Computed values

compound	space group	method	remark	result
In5AlAs2Sb4	P3m1	revTPSS	doubtful: it includes the strain energy of another functional's geometry	ΔH$_{f}$ -0.07 eV atom⁻¹
Fe9AlZn2	P-3m1	PBEsol+SOC	-	density of states N(E) averaged over approximately E$_{F}$ ± 0.4 eV 0.860 states/eV per atom; largest local spin magnetic moment μ$_{spin}$ 2.421 μ_B; max. abs. orbital moment on a single atom 0.059 μ_B